First-principles data

crystal & case & theory & remark & ¹⁷O quadrupole coupling C_Q (eQV_zz/h) [MHz] & quadrupolar asymmetry parameter η_Q \\
\hline
amorphous InGaZnO₄ & O atom (bonded to 3 Ga; 3.51 Å from the defect) at interstitial H (charge +1; as a hydroxyl; nearest metals Zn at 2.3 Å, Ga at 2.5 Å, Zn at 2.6 Å, Ga at 2.7 Å and Zn at 3.4 Å) & r2SCAN & such values missed their lab check; a learned potential made the glass & 3.99 & 0.68 \\